Crystal  Space group  System  Theory  Remark  Result
dried amorphous SiO2, with strained, exposed Si and 1.4 free OH per nm²  -  MoOCl4 adsorbed, 1.45 nm² cell, gas at 10 Pa  transition-state theory on r2SCAN+rVV10  not checked against measurements; one patch of a glass that a learned potential made; the slab has a lower form  base-10 logarithm of the equilibrium fractional coverage of the intact adsorbate at 250 °C, without reactions -5.9
missing oxygen atom near the interface of o-Hf<sub>0.5</sub>Zr<sub>0.5</sub>O<sub>2</sub>(100) on a-SiO<sub>2</sub>  -  d = 0.7 Å from interface 1, in the o-Hf<sub>0.5</sub>Zr<sub>0.5</sub>O<sub>2</sub> region  r²SCAN  one site in one model; the same calculation in HSE06 missed its lab check  E<sub>t</sub> − E<sub>V</sub> (+2/+1, o-Hf<sub>0.5</sub>Zr<sub>0.5</sub>O<sub>2</sub>) 3.58 eV; E<sub>t</sub> − E<sub>V</sub> (+1/0, o-Hf<sub>0.5</sub>Zr<sub>0.5</sub>O<sub>2</sub>) 4.11 eV
aluminum nitride  -  H<sub>i</sub>, defect charge +1, conc. 1E20 cm-3, temp. 300 K, relaxation-time approx., w/o free-carrier scattering  HSE06 (partly with r2SCAN force constants) + T-matrix and Boltzmann transport  the same calculation in r2SCAN missed its lab check on dopants that give free carriers; the defect's scattering is probably a little low; rough, as an atom is too loosely held to be harmonic  cut-off frequency below which phonon modes account for 50% of the lattice heat conduction 5.7 THz; mean free path below which phonons carry 50% of the heat 110 nm
the gas-phase dissociative ionization e⁻ + CHBrI → CHI + Br⁺ + 2 e⁻  -  -  B2GP-PLYP-D3(BJ)//ωB97X-D3(BJ)  not checked against measurements; a ground state's spin is unsure  thermochemical threshold at 0 K 14.78 eV
dissociative electron attachment to gas-phase NCl<sub>3</sub> yielding Cl⁻ and NCl<sub>2</sub>  -  -  B2GP-PLYP-D3(BJ)//ωB97X-D3(BJ)  not checked against measurements  thermochemical threshold at 0 K -2.13 eV
atomic oxygen adsorbed as a layer on Si-terminated C54-TiSi<sub>2</sub>(111)  -  slab area 1.36 × 10⁻¹⁴ cm² per cell  rev-vdW-DF2  the surface itself rearranges; lies above a mixture of thinner and denser layers in rev-vdW-DF2  work function at a coverage of 8.8 per nm² 5.34 eV; average QTAIM (Bader) charge per adsorbate at 8.8 nm⁻² -1.50 e; work function at a coverage of 11.0 per nm² 5.50 eV; average QTAIM (Bader) charge per adsorbate at 11.0 nm⁻² -1.50 e; work function at a coverage of 13.2 per nm² 5.61 eV; average QTAIM (Bader) charge per adsorbate at 13.2 nm⁻² -1.51 e
F-43m InAs host with germanium incorporated at 3.7% of the indium lattice positions (6.6×10²⁰ cm⁻³)  -  periodically repeated neutral impurity, at the pure host's r2SCAN+rVV10 lattice constants, SOC not included  HSE06 on r2SCAN geometries  not checked against measurements; one dopant per cell can't show mixed charge states  number of free electrons donated by each dopant atom 1
pair of neutral Be and Br atoms in vacuum  -  lowest-lying state found, central collision (b = 0), energy in the centre-of-mass frame  scalar-relativistic r2SCAN  not checked against measurements  turning-point distance for a collision energy of 1 eV 1.430 angstrom; turning-point distance for a collision energy of 3 eV 1.367 angstrom; turning-point distance for a collision energy of 10 eV 1.224 angstrom; turning-point distance for a collision energy of 30 eV 1.019 angstrom; turning-point distance for a collision energy of 100 eV 0.738 angstrom; turning-point distance for a collision energy of 300 eV 0.520 angstrom
fragmentation of adsorbed SiHN(CH<sub>3</sub>)<sub>2</sub> into N(CH<sub>3</sub>)<sub>2</sub> and SiH adspecies on Si-terminated NbSi<sub>2</sub>(10-12)  -  -  harmonic transition-state theory on RPBE//rev-vdW-DF2  the barrier may be too low, as DFT didn't follow the whole path  log10 of the forward rate coefficient in s⁻¹ at 200 °C 10.6; log10 of the forward rate coefficient in s⁻¹ at 300 °C 11.0; log10 of the forward rate coefficient in s⁻¹ at 400 °C 11.3; log10(k<sub>rev</sub>/s⁻¹) at 300 °C, per site at unit coverages 7.7
Cu(111) with adsorbed CH<sub>3</sub>CHCH<sub>2</sub>  -  -  RPBE//rev-vdW-DF2  the same calculation in rev-vdW-DF2 missed its lab check  adsorption energy (negative values indicate binding) 0.37 eV; formation energy ΔE<sub>f</sub> with respect to gaseous CH<sub>4</sub> and H<sub>2</sub> 3.41 eV
monoclinic YAl<sub>3</sub>N<sub>4</sub>  #8  B<sub>N</sub>, ordered alloy, 2a site coordinated by 2 Al and 2 Y at an average distance of 1.99 Å  HSE06  a charge may not be stable  photoluminescence linewidth at 300 K for recombination of a valence-band hole with the defect in charge state +1 0.61 eV
gaseous CoEt(CO)3⁻  -  doublet, rearranged, anion of: tricarbonyl(ethyl)cobalt  ωB97X-D3(BJ)  -  minimum Co-C distance 1.775 angstrom
Mo  Im-3m  free-standing 0.22 nm thick (110) film, 1 atomic layer, 300 K, current along [001]  RPBE on rescaled r2SCAN geometries  not checked against measurements; the relaxation wasn't fully converged; functionals differ widely on its moments  ballistic conductance per unit width 10.9 G₀/nm; area-normalized ballistic conductance 3.77 ×10¹⁵ S/m²; ballistic conductance per unit area relative to bulk 3.02; conductivity relative to bulk at the same constant relaxation time 2.44
PO adsorbed on Al/Ni-terminated NiAl(110)  -  -  RPBE//rev-vdW-DF2  the same calculation in rev-vdW-DF2 missed its lab check  ΔE<sub>f</sub> (vs. H<sub>2</sub>O(g), PH<sub>3</sub>(g), H<sub>2</sub>(g)) -0.32 eV
Ni_4 on fully CH<sub>3</sub>-terminated Si(111) (one CH<sub>3</sub> on each top Si atom)  -  adsorbed without reacting with the surface  rev-vdW-DF2  the same calculation in r2SCAN+rVV10 missed its lab check; may include a change of the surface itself; an atom lies within the surface; the flat form isn't level  energy of the heaped or upright form less the flat-lying form 0.61 eV
monoclinic ordered Hf<sub>0.5</sub>Zr<sub>0.5</sub>O<sub>2</sub>  #4  Sb<sub>Zr</sub>, alloy with an ordered atomic arrangement  r2SCAN with HSE06 band edges  the host's gap may be too narrow; this method missed its lab check  charge-state transition level (1+/1−) referenced to the VBM 3.16 eV; charge-state transition level (1+/1−) under the CBM 2.55 eV
S_Se point defect in suspended monolayer InSe  -  -  HSE06  such sites, shapes and spins missed their lab check  net spin polarization N_↑ − N_↓ in the +2 charge state 0.0 Bohr magnetons; d<sub>NN</sub>(S–In), q = +2 2.43 angstrom; Bader charge on S (q = +2) -1.01 e; net spin polarization N_↑ − N_↓ in the +1 charge state 1 Bohr magnetons; d<sub>NN</sub>(S–In), q = +1 2.49 angstrom; Bader charge on S (q = +1) -0.90 e
Ca-doped tetragonal (P42/nmc) Hf<sub>0.5</sub>Zr<sub>0.5</sub>O<sub>2</sub> with Ca on 3.12% of cation sites and compensating vacancies on 1.56% of O sites  -  -3% biaxial strain relative to the polar phase's (001) plane, lowest-energy orientation for this phase, one Zr<sub>16</sub>Hf<sub>15</sub>CaO<sub>63</sub> SQS cell  GGA-PBEsol  not checked against measurements  pseudocubic short-axis length 4.888 angstrom; b<sub>pc</sub> (a<sub>pc</sub> ≤ b<sub>pc</sub> ≤ c<sub>pc</sub>) 5.088 angstrom; longest pseudocubic lattice constant 5.213 angstrom
the reaction MoO(NH)Cl2* → MoOCl2* + NH* on Mo/N-terminated β-Mo2N(001)  -  -  harmonic transition-state theory on rev-vdW-DF2  this method missed its lab check on barriers  log10 of the forward rate coefficient in s⁻¹ at 200 °C -2.0; log10 of the forward rate coefficient in s⁻¹ at 300 °C 0.6; log10 of the forward rate coefficient in s⁻¹ at 400 °C 2.5; log10(k<sub>rev</sub>/s⁻¹) at 300 °C, per site at unit coverages 3.6
initially bare monoclinic ZrO2(-111), after adsorbing 3.0 HF per nm²  -  1.33 nm² cell  r2SCAN+rVV10  a rebuilt layer, which a real surface needn't reach  average Bader charge, before surface modification, on surface Zr atoms that receive 1 added F 2.65 e; mean Bader charge of surface Zr bonded to 1 added F, after modification 2.70 e; avg. Zr-O back bond length, surface before modification, intact bonds, surface Zr with 1 added F 2.150 angstrom; d<sub>bb</sub>(Zr–O), mean over intact back bonds, after modification, surface Zr bonded to 1 added F 2.167 angstrom
an isolated pair of neutral Ge and Tc atoms  -  lowest electronic state found, relative to the separate atoms  scalar-relativistic CCSD(T)  not checked against measurements  interatomic potential at 1.8 Å 0.622 eV; interatomic potential at 2 Å -1.954 eV
amorphous ternary oxide containing indium and gallium in a mole ratio of 3 to 1  -  O atom (bonded to 4 In; 3.49 Å from the defect) at interstitial H (charge -1; as a hydroxyl; nearest metals In at 2.6 Å, In at 2.6 Å, In at 3.2 Å, Ga at 3.2 Å and In at 3.3 Å)  r²SCAN  not checked against measurements; a learned potential made the glass; it may ionize in a larger cell; metals trap two of the electrons, and in HSE06 such forms are almost never as stable as charge +1; without the cell's charged background, about 0.2 eV higher per unit of positive charge; with the core hole its sign may differ  O 1s BE shift (initial state only) vs. mean O BE of the defect-free film -0.11 eV; O 1s binding energy shift without final-state effects, relative to the same atom in the absence of the defect -0.03 eV
diffusion of the Al vacancy along the Σ5 (310)[001] symmetric tilt grain boundary in θ-CuAl2  -  -  RPBE  not checked against measurements  migration activation energy E<sub>a</sub>,m parallel to [001] 0.31 eV; migration activation energy E<sub>a</sub>,m parallel to [1-30] 1.19 eV; excess migration barrier over bulk for the easiest direction -0.21 eV; migration barrier in the easiest direction minus the bulk's, plus the segregation energy -0.98 eV
SiH3N(CH3)2 adsorbed on Si-terminated CoSi2(111) precovered with 16.1 Si per nm²  -  1.12 nm² cell  rev-vdW-DF2  this method missed its lab check on clean surfaces  adsorption energy (negative values indicate binding) -0.78 eV; adsorption energy relative to that on the clean surface (positive = destabilized) 0.23 eV